DFT results

According to HSE, tetragonal (P42/nmc) Hf0.5Zr0.5O2 with Gd on 12.5% of the cation sites, Ge on 6.25% of the cation sites and compensating vacancies on 3.12% of the O sites (stress-free, one quasi-random Hf13Zr13Gd4Ge2O62 cell) (remark: not checked against measurements; the tetragonal cell is distorted, and is tetragonal only on average; 4f levels left out) has a calculated electronic band gap (counting any defect levels) of 5.55 eV. According to PBEsol + defect scattering theory, Co_Mo in MoSi2 (molybdenum disilicide) (space group I4/mmm, no. 139) (remark: not checked against measurements; only the initial slope, as a whole at.% may add far less; it's magnetic in only some functionals) has a Tr(Δρ_0)/(3c) (c → 0) of 103 μΩ cm per at.%. According to B2GP-PLYP-D3(BJ)//ωB97X-D3(BJ), the gas-phase dissociative electron attachment e⁻ + FNO2 → FNO⁻ (much stretched) + O (remark: not checked against measurements) has a thermodynamic threshold energy at 0 K of 1.49 eV. At the HSE06 ΔSCF on r2SCAN+rVV10 geometries level, a surface O atom (bonded to Si, and to Mo of the adsorbate; 0.1 Å above the adsorbate-free surface's top heavy atom) beside the adsorbed product of the step O-MoOCl3* + NH3 → O-MoOCl2(NH2)* + HCl (earlier: MoOCl4 binds at O-H and loses Cl as HCl) on silanol-terminated SiO2 (α-cristobalite, (101) face) with 4.9 single ≡Si–OH sites per nm² (coverage 0.61 × 10¹⁴ cm⁻²) (remark: its lab check passed, but had no case like this; the product may have lower forms) shows an E_B(O 1s) (adsorbate-free surface E_vac = 0, calibrated to one experimental line) of 537.30 eV and an E_B(O 1s) − E_B(substrate O 1s) of -0.65 eV. At the r²SCAN level, Rh (rhodium) (space group Fm-3m, no. 225) (under hydrostatic tension) (remark: not checked against measurements; run without spin, though a magnetic state lies lower at the highest stress; in r2SCAN an instability sets in before the peak) shows a theoretical strength in hydrostatic tension at the first true-stress peak of 38.7 GPa, a mean linear engineering strain corresponding to the ideal strength of 12 % and an ideal strength normalized by the triaxial modulus 3B of 0.046. At the r²SCAN level, P at the Σ3 (112)[1-10] symmetric tilt grain boundary in fcc Ir (interstitial, 1.38 solute atoms per nm²) shows a minimum P-Ir distance of 2.20 angstrom, a net atomic charge of the P solute from Bader analysis of 0.42 e and an expansion normal to the boundary relative to the clean boundary of 0.13 angstrom. At the r2SCAN-D4//PBE0-D3(BJ) level, the gas-phase reaction TeEt2 + NH3 → TeEt(NH2) + C2H6 (remark: not checked against measurements; the barrier from the reactants' complex may be much higher) shows an enthalpy of activation, ΔH‡, at T = 298 K for a single step, with separated reactants as the zero of enthalpy of 257.6 kJ/mol. At the HSE06-D3(BJ)//r2SCAN+rVV10 level, the reaction O-H* + Mo(C6H6)2 → O-Mo(C6H6)(C6H6·H)* on Cu2O(100) with 5.6 bridging OH per nm² (a model of copper's native oxide) (1.43 nm² cell) (remark: r2SCAN+rVV10 missed its lab check on barriers; a lower path may exist) shows an activation energy E_a referenced to the adsorbed state of 1.80 eV. According to r²SCAN, Al_Si in Ni2Si (dinickel silicide) (space group Pnma, no. 62) has a relaxation volume in a 192-site supercell of 1.6 Å³, a shortest defect–Ni distance of 2.36 angstrom and a Bader net charge of the aluminum atom forming the defect of 2.06 e. According to r2SCAN+rVV10, wurtzite AlN alloyed with Mg and Ti at 8.33% and 8.33% of the cation sites, respectively ((0001)-oriented film at +3% biaxial strain, single Al40Mg4Ti4N48 special quasirandom structure) has an average Z*_Born(Al) for directions perpendicular to c of 2.59 e, a mean BEC of Al along c of 2.80 e, an average Z*_Born(Mg) for directions perpendicular to c of 1.82 e, a mean BEC of Mg along c of 2.17 e, an average Z*_Born(Ti) for directions perpendicular to c of 3.40 e and a mean BEC of Ti along c of 4.00 e. According to HSE, H_i in o-hafnium oxide (space group Pca2_1, no. 29) (charge 0, spin 1/2, about C1 symmetry, nucleus: Hf with 7 O at 2.05 to 2.22 Å, 4.6 Å from the atom with the most spin) (remark: hardly checked against measurements for such a metal; this charge is never the stable one; the electron may be partly the host's own; the orbital term is left out, and may be large; the isotropic part lacks core polarization) has a ¹⁷⁷Hf principal hyperfine coupling constant (smallest in magnitude) of 27.8 MHz, a ¹⁷⁷Hf principal hyperfine coupling constant (middle by magnitude) of 29.1 MHz and a ¹⁷⁷Hf A-tensor eigenvalue of largest magnitude of 31.4 MHz. According to r2SCAN+rVV10//rev-vdW-DF2, Cl transfer from adsorbed CH3Cl to the Si/Ti-terminated C54-TiSi2(131) surface (unit cell with a < b < c) to give CH3* and Cl* (remark: the same calculation in rev-vdW-DF2 missed its lab check) has a forward activation barrier from the adsorbed reactant of 0.55 eV and a transition-state energy relative to the gas-phase reactant of -0.46 eV.